crystal & system & theory & remark & result \\
\hline
the transition state of the gas-phase reaction TiCl4 + cyclo[CH2SiH2CH2SiH2] → Ti(CH2SiH2CH2SiH2Cl)Cl3 & singlet path; second reactant: a molecular model of a carbosilane ring of two Si; surface modeled: a low-k organosilicate & ωB97X-D3(BJ) & another of the model's groups binds in the highest saddle, which may lie too low & length of the Ti-Cl bond being cleaved 2.44 Å; MBO(Ti–Cl) for the breaking bond 0.66; length of the Si-C bond being cleaved 2.24 Å; MBO(Si–C) for the breaking bond 0.49; length of the developing titanium–carbon bond 2.17 Å; BO_Mayer(Ti–C) of the forming bond 0.76 \\
gaseous TiCl3 & name: titanium trichloride & ωB97X-D3(BJ) & - & distance from central Ti to ligand Cl 2.190 Å; θ(Cl–Ti–Cl) 120 degrees \\
gaseous TiCl3(NSi2H6)⁺ & doublet, cation of: trichloro(disilylamido)titanium & ωB97X-D3(BJ) & the ion is at best metastable & distance from central Ti to ligand Cl 2.132 Å; Ti–N separation 1.999 Å; smallest Cl–Ti–Cl valence angle 114 degrees; maximum Cl-Ti-Cl angle 115 degrees; smallest angle between Ti–Cl and Ti–N bonds at the same Ti atom 103 degrees; largest ∠Cl–Ti–N 106 degrees \\
product complex of the gas-phase ligand exchange TiCl4 + Al(N(CH3)2)3 → Ti(N(CH3)2)Cl3 + Al(N(CH3)2)2Cl & singlet spin state & ωB97X-D3(BJ) & - & d(Ti–Cl) for the bond broken by the reaction 4.04 Å; Ti-Cl MBO (bond broken on reaction) 0.00; d(Al–N) for the bond broken by the reaction 3.61 Å; Al-N MBO (bond broken on reaction) 0.00; r_Ti–N (bond formed during the reaction) 1.81 Å; Mayer bond order of the Ti–N bond formed in the reaction 1.35 \\
gaseous TiCl(OH)2 & name: chlorodihydroxotitanium & ωB97X-D3(BJ) & - & Ti–Cl separation 2.240 Å; distance from central Ti to ligand O 1.785 Å; Cl–Ti–O angle 119 degrees; θ(O–Ti–O) 121 degrees \\
ligand-exchange pathway from TiBr$_4$ + SiH$_2$Cl$_2$ to TiBr$_3$Cl + SiH$_2$BrCl in the gas phase & - & ωB97X-D3(BJ) & - & Ti–Cl internuclear separation for the new bond in the first-listed product 2.15 Å; Mayer bond order between the newly bonded Ti and Cl atoms in the first product 1.23; Hirshfeld charge of Ti in the first product 0.33 e; interatomic distance R(Si-Br) of the newly created bond in the second product 2.20 Å; Si–Br Mayer bond order in the second product (new bond) 1.18; Hirshfeld charge on Si in the second product 0.33 e \\
gaseous TiCl4(PMe3)⁻ & doublet, anion of: tetrachloro(trimethylphosphine)titanium & ωB97X-D3(BJ) & - & distance from central Ti to ligand Cl 2.333 Å; Ti–P separation 2.571 Å; smallest Cl–Ti–Cl valence angle 96 degrees; maximum Cl-Ti-Cl angle 122 degrees; smallest angle between Ti–Cl and Ti–P bonds at the same Ti atom 80 degrees; largest ∠Cl–Ti–P 176 degrees \\
the gas-phase ligand exchange Ti(CH3)Cl3 + Si2H6 → TiH(CH3)Cl2 + SiH3SiH2Cl & - & ωB97X-D3(BJ) & - & length of the first reactant's titanium–chlorine bond undergoing reaction 2.17 Å; MBO(Ti–Cl) for the reacting bond in the first reactant 1.15; first reactant's Hirshfeld charge on titanium 0.45 e; second reactant's reacting Si–H bond length 1.49 Å; Mayer bond order of the second reactant's reacting silicon–hydrogen bond 0.95; q(Si) (Hirshfeld, reacting atom of reactant 2) 0.2 e \\
gaseous TiCl(OH)3 & - & PBE0-D3(BJ) & - & Ti-Cl bond length (central atom to ligand) 2.223 Å; Ti-O bond length (central atom to ligand) 1.782 Å; partial charge on the central Ti from IAO population analysis 1.49 e; QTAIM atomic charge q(Ti) at the central atom 2.30 e \\
gaseous TiCl2(OtBu) & name: (tert-butoxo)dichlorotitanium & ωB97X-D3(BJ) & - & distance from central Ti to ligand Cl 2.227 Å; Ti–O separation 1.742 Å; θ(Cl–Ti–Cl) 123 degrees; Cl–Ti–O angle 118 degrees \\
pre-reactive complex of the abstraction TiCl$_4$ + H → TiCl$_3$ + HCl in the gas phase & spin multiplicity 2 & ωB97X-D3(BJ) & - & d(Ti–Cl) for the bond broken by the reaction 2.16 Å; Ti-Cl MBO (bond broken on reaction) 1.19; r_H–Cl (bond formed during the reaction) 3.71 Å; Mayer bond order of the H–Cl bond formed in the reaction 0.00 \\
transition state for the gas-phase ligand-exchange reaction TiCl$_4$ + Si$_2$H$_6$ → TiHCl$_3$ + SiH$_3$SiH$_2$Cl & singlet pathway & ωB97X-D3(BJ) & - & length of the Ti-Cl bond being cleaved 2.36 Å; MBO(Ti–Cl) for the breaking bond 0.70; length of the Si-H bond being cleaved 1.67 Å; MBO(Si–H) for the breaking bond 0.40; length of the developing titanium–hydrogen bond 1.77 Å; BO_Mayer(Ti–H) of the forming bond 0.51 \\
gaseous TiCl(OEt)⁻ & doublet, anion of: chloro(ethoxo)titanium & ωB97X-D3(BJ) & - & Ti–Cl separation 2.324 Å; Ti–O separation 1.831 Å; Cl–Ti–O angle 178 degrees \\
product complex (PC) for the abstraction TiCl$_3$(g) + H(g) → TiCl$_2$(g) + HCl(g) & spin triplet & ωB97X-D3(BJ) & - & d(Ti–Cl) for the bond broken by the reaction 2.57 Å; Ti-Cl MBO (bond broken on reaction) 0.37; r_H–Cl (bond formed during the reaction) 1.32 Å; Mayer bond order of the H–Cl bond formed in the reaction 0.86 \\